{"formula": "CaFe2O4-type BaLa2O4", "xc": "hybrid DFT (HSE06)", "magnetic moment per atom [Bohr magnetons per atom]": 0.0}
{"formula": "tetragonal TlSe", "sg": "I4/mcm", "xc": "DFT (r2SCAN)", "magnetic moment per atom [Bohr magnetons per atom]": 0.0}
{"formula": "praseodymium aluminum garnet (Pr3Al5O12)", "xc": "DFT (r2SCAN)", "remark": "4f moments left out", "magnetic moment per atom [Bohr magnetons per atom]": 0.0}
{"formula": "orthorhombic CsYHgSe3", "sg": "Cmcm", "xc": "r2SCAN+rVV10", "magnetic moment per atom [Bohr magnetons per atom]": 0.0}
{"formula": "MgRh2Al", "sg": "Fm-3m", "xc": "DFT (r2SCAN)", "magnetic moment per atom [Bohr magnetons per atom]": 0.0}
{"formula": "Sb4O5", "sg": "I-4m2", "xc": "DFT (r2SCAN)", "magnetic moment per atom [Bohr magnetons per atom]": 0.0}
{"formula": "orthorhombic PbLuCuSe3", "sg": "Cmcm", "xc": "hybrid DFT (HSE06)", "magnetic moment per atom [Bohr magnetons per atom]": 0.0}
{"formula": "clausthalite (PbSe)", "xc": "r2SCAN+rVV10", "magnetic moment per atom [Bohr magnetons per atom]": 0.0}
{"formula": "hexagonal La3IrPt2Sn3", "sg": "P-62m", "xc": "DFT (r2SCAN)", "magnetic moment per atom [Bohr magnetons per atom]": 0.0}
{"formula": "trigonal Ba2H3I", "sg": "P-3m1", "xc": "r2SCAN+rVV10", "magnetic moment per atom [Bohr magnetons per atom]": 0.0}
{"formula": "ThCu2Ge2", "sg": "I4/mmm", "xc": "DFT (r2SCAN)", "magnetic moment per atom [Bohr magnetons per atom]": 0.0}
{"formula": "orthorhombic La3VC3", "sg": "Cmcm", "xc": "DFT (r2SCAN)", "magnetic moment per atom [Bohr magnetons per atom]": 0.0}
{"formula": "monoclinic AlSbO4", "sg": "P2/c", "xc": "hybrid DFT (HSE06)", "magnetic moment per atom [Bohr magnetons per atom]": 0.0}
{"formula": "PbHgBr4", "sg": "C2/m", "xc": "optB86b-vdW", "magnetic moment per atom [Bohr magnetons per atom]": 0.0}
{"formula": "PrPdCd4", "sg": "P-6m2", "xc": "DFT (r2SCAN)", "remark": "4f moments left out", "magnetic moment per atom [Bohr magnetons per atom]": 0.0}
{"formula": "CsTl7", "sg": "R-3m", "xc": "DFT (r2SCAN)", "magnetic moment per atom [Bohr magnetons per atom]": 0.0}